DFT results

A15 Ta3Pt by PBEsol → near-Fermi-level density of states (DOS, window half-width ≈ 0.4 eV) 0.985 states/eV per atom
Gd2BiO2 (space group #139), (100) facet, 7.7 Å slab by PBEsol (remark: doubtful) → near-Fermi-level density of states (DOS, window half-width ≈ 0.2 eV) 0.224 states/eV per atom, spin polarization near EF -17.40 %